Simulation summary

amorphous phase of In-Ga-Zn-O with 1:1:4 cation stoichiometry, 12 O atoms (those within 4 Å of the defect) at an O vacancy holding one H (charge +1; as H on metal; the missing O was bonded to 1 Ga and 2 Zn; nearest metals Ga at 1.7 Å, Zn at 1.9 Å, Zn at 2.9 Å, Ga at 3.4 Å and Zn at 3.4 Å) / r²SCAN (remark: not checked against measurements; a learned potential made the glass; without the cell's charged background, about 0.2 eV higher per unit of positive charge) / mean initial-state O 1s binding-energy shift (relative to the same atoms without the defect): 0.10 eV
unsupported 6-cation-layer (010) slab cleaved from ferroelectric o-ZrO2 (Pca21), polar axis: c, adsorbed H2O: 4 per face, cell area: 27 Å² / PBEsol on r2SCAN+rVV10 geometries (remark: not checked against measurements) / energy relative to the bulk monoclinic (P21/c) phase and free H2O at 0 K: -226.2 meV per cation / energy of the crystal that it was cut from relative to the bulk monoclinic (P21/c) phase: 52.3 meV per cation
amorphous SiO2 surface bearing 4.1 OH groups per nm², reaction O-H* + Ru(cymene)(chd) → O-Ru(chd)(cymene·H)* (Ru(cymene)(chd) = (1,3-cyclohexadiene)(p-cymene)ruthenium) at a full inhibitor layer of (dimethylamino)trimethylsilane (bound by SiMe3(NMe2) + H* → SiC3H9* + C2H7N; 2.8 per nm²), 1.45 nm² surface unit cell, gas-phase pressure of 10 Pa / transition-state theory on HSE06-D3(BJ)//r2SCAN+rVV10 (remark: not checked against measurements; from a constrained structure, not a true saddle; includes a rearrangement of the surface; one patch of a glass that a learned potential made; the final products' energy is unknown; the slab has a lower form; with estimated vibrations) / log10 of the net rate per site in s⁻¹, ignoring competing reactions (150 °C): -52.4 / log10 of the net rate per site in s⁻¹, ignoring competing reactions (250 °C): -42.9 / log10 of the net rate per site in s⁻¹, ignoring competing reactions (350 °C): -36.5
clean (0001) facet of Ru, bis(ethylcyclopentadienyl)ruthenium adsorbed on a full inhibitor layer of bis(dimethylamino)dimethylsilane (bound by SiMe2(NMe2)2 → SiC6H17N2* + ½ H2; 1.9 per nm²), 1.57 nm² surface unit cell, gas-phase pressure of 10 Pa / transition-state theory on rev-vdW-DF2//r2SCAN+rVV10 (remark: not checked against measurements; with estimated vibrations) / log10 of the equilibrium fractional coverage by the intact molecule, ignoring reactions (250 °C): -9.0
gas-phase ion-pair formation e⁻ + InMe2(OiPr) → InMe(OiPr)⁺ + CH3⁻ + e⁻ / r2SCAN-D4//ωB97X-D3(BJ) (remark: not checked against measurements) / thermochemical threshold energy at 0 K: 8.87 eV
neutral Sc atom interacting with a neutral Zn atom in vacuum, pair energy minus the sum of the isolated-atom energies, lowest state found / scalar-relativistic PBE0 (remark: not checked against measurements) / interaction energy (0.2 Å apart): 11542.5 eV / interaction energy (0.25 Å apart): 7024.4 eV / interaction energy (0.3 Å apart): 4524.0 eV / interaction energy (0.35 Å apart): 3076.9 eV / interaction energy (0.4 Å apart): 2192.0 eV / interaction energy (0.45 Å apart): 1595.8 eV
3R-molybdenum disulphide (R3m), point defect In_Mo / r2SCAN+rVV10 with HSE06 band edges (remark: such peaks were too low in GaN; this method missed its lab check on levels) / emission peak if radiative (electron capture at charge 0): 0.90 eV
reaction Cu(hfac)(vtms)* → Cu(CF3C(O)CC(CF3)O)(vtms)* + H* on Al-terminated θ-CuAl2(001), hfac: hexafluoroacetylacetonate, vtms: vinyltrimethylsilane, SiC5H12 / optB88-vdW//rev-vdW-DF2 (remark: this method puts whole depositions too far uphill) / reaction energy (each species adsorbed separately): 0.22 eV
β-silicon nitride (P63/m), point defect Au_i, charge 0, spin 1/2, about C3h symmetry, nucleus: Si with 4 N at 1.72 to 1.75 Å, 3.09 Å from the atom with the most spin, mean of 6 alike / PBEsol on HSE06 geometries (remark: the isotropic part lacks core polarization) / isotropic ²⁹Si hyperfine coupling a: -1.28 MHz / axial ²⁹Si hyperfine coupling b (A∥ = a + 2b): -0.62 MHz
freestanding (101)-oriented rutile TiO2 (P42/mnm) film 6 cation layers thick, 2 by 1 cell, each surface having taken up 1 H2O for every 50 Å² / r2SCAN+rVV10 (remark: not checked against measurements) / surface stress along the cell's 9.17 Å edge (positive if tensile): 0.12 N/m / surface stress perpendicular to the cell's 9.17 Å edge (positive if tensile): 0.33 N/m / magnitude of the shear surface stress along the cell's 9.17 Å edge: 0.62 N/m
the reactant complex of the gas-phase reaction Si(CH3)2(N(CH3)2)2 + cyclo[OSiH2OSiH2OSiH2] → Si(CH3)2(N(CH3)2)(OSiH2OSiH2OSiH2N(CH3)2), singlet; second reactant: a molecular model of a siloxane ring of three Si; surface modeled: silica / ωB97X-D3(BJ) / Si-N distance (bond that the reaction forms): 2.26 Å / Si-N Mayer bond order (bond that the reaction forms): 0.37
gas-phase ion-pair formation e⁻ + Ru(EtCp)Et(CO)2 → Ru(EtCp)Et(CO)⁻ (rearranged) + CO⁺ + e⁻ / B2GP-PLYP-D3(BJ)//ωB97X-D3(BJ) (remark: not checked against measurements) / thermochemical threshold energy at 0 K: 15.03 eV
cubic gold (Au) (Fm-3m), O_i diffusion, at 1 bar O2, assuming a dilute solution and no compound formation / PBEsol + harmonic transition-state theory on rescaled r2SCAN geometries and vibrations (remark: the same calculation in r2SCAN missed its lab check on diffusivities) / log10 of the permeability in atoms/(m s) (100 °C): -7.6 / log10 of the permeability in atoms/(m s) (400 °C): 3.9 / log10 of the permeability in atoms/(m s) (800 °C): 9.4
reaction step from WBr5* and SiH3* to WBr4* and SiH3Br* on the W(110) facet / r2SCAN+rVV10//rev-vdW-DF2 (remark: this method puts whole depositions too far uphill) / reaction energy (each species adsorbed separately): -0.14 eV
neutral Br atom interacting with a neutral Xe atom in vacuum, pair energy minus the sum of the isolated-atom energies, lowest state found / scalar-relativistic LDA (remark: not checked against measurements) / interaction energy (0.7 Å apart): 937.8 eV / interaction energy (0.8 Å apart): 571.2 eV / interaction energy (0.9 Å apart): 360.1 eV / interaction energy (1 Å apart): 237.0 eV / interaction energy (1.1 Å apart): 161.0 eV / interaction energy (1.2 Å apart): 111.1 eV
wurtzite AlN co-doped with Zn (16.7% of cation sites) and Zr (16.7% of cation sites), (0001) thin film under 0% biaxial strain, one quasirandom Al32Zn8Zr8N48 supercell / r2SCAN+rVV10 (remark: this method missed its lab check) / optical permittivity perpendicular to c: 5.24 / optical permittivity along c: 5.43
the gas-phase dissociative electron attachment e⁻ + SiMe(NH2)3 → SiMe(NH2)2 + NH2⁻ / B2GP-PLYP-D3(BJ)//ωB97X-D3(BJ) (remark: not checked against measurements) / thermochemical threshold energy at 0 K: 4.06 eV
OH/H-terminated GaN(10-10) (one OH per surface Ga, one H per surface N), etch step *Ga + *OH + HF(g) + HF(g) → *Ga-F + HF(g) + H2O(g) (HF turning OH into H2O, with a second HF as the proton's relay), 0.99 nm² slab model / r2SCAN+rVV10 (remark: the saddle covers only a later part of the step; so low a frequency is only rough) / lower bound on the transition state's imaginary frequency: 73 cm-1
amorphous phase of In-Ga-Zn-O with 5:1:3 cation stoichiometry, In atom (neighbours O at 2.11, 2.13, 2.15, 2.29, 2.31 and 2.36 Å; nearest metal Ga at 3.02 Å; 2.77 Å from the defect) at interstitial H (charge +1; as a hydroxyl; nearest metals Zn at 2.4 Å, In at 2.7 Å, Ga at 2.8 Å, In at 2.8 Å and Zn at 3.0 Å) / r2SCAN ΔSCF (remark: not checked against measurements; a learned potential made the glass; without the cell's charged background, about 0.2 eV higher per unit of positive charge) / core-level In 3d binding-energy shift (relative to its element's mean in the defect-free film): 0.10 eV
gas-phase reaction TiEt4 + H2S → TiEt3(SH) + C2H6 / ωB97M-V//PBE0-D3(BJ) (remark: not checked against measurements; the barrier from the reactants' complex may be much higher) / activation enthalpy at 298 K (one step, from separated reactants): 34.7 kJ/mol / Gibbs energy of activation at 298 K and 1 bar (one step, from separated reactants): 88 kJ/mol / Gibbs energy of activation at 500 K and 1 bar (one step, from separated reactants): 123 kJ/mol / Gibbs energy of activation at 700 K and 1 bar (one step, from separated reactants): 158 kJ/mol
appearance of H⁺ from gaseous Ta(O)H under electron impact (co-products: TaO + 2 e⁻) / ωB97M-V//ωB97X-D3(BJ) (remark: not checked against measurements; a ground state's spin is unsure) / thermochemical threshold energy at 0 K: 15.90 eV
amorphous indium zinc oxide with an atomic In:Zn ratio of 1:1, Zn atom (bonded to 5 O; 2.94 Å from the defect) at interstitial H (charge +1; as a hydroxyl; nearest metals Zn at 2.2 Å, Zn at 2.3 Å, In at 2.4 Å, Zn at 2.8 Å and In at 2.9 Å) / r²SCAN (remark: not checked against measurements; a learned potential made the glass; without the cell's charged background, about 0.2 eV higher per unit of positive charge; with the core hole its sign may differ) / initial-state Zn 1s binding-energy shift (relative to its element's mean in the defect-free film): 0.04 eV / initial-state Zn 1s binding-energy shift (relative to the same atom without the defect): 0.20 eV
OH/4H-SiC(0001) (one OH on every first-layer Si), reaction O-H* + MoOCl4 → O-MoOCl3* + HCl, slab cell with a surface area of 0.98 nm² / r2SCAN+rVV10 (remark: not checked against measurements; on the hexagonally stacked one of this polytype's two terraces) / reaction energy (from the separated reactants to the adsorbed products): 0.42 eV / reaction energy (from the separated reactants to the separated products): 0.72 eV / reaction energy (from the separated reactants to the separated products, with the surface annealed): 0.24 eV / desorption energy of the gaseous product: 0.30 eV
substitutional defect Fe_Mo in an unsupported 2H-MoTe2 sheet one monolayer thick / HSE06 / highest stable charge: 1 e / lowest stable charge: -1 e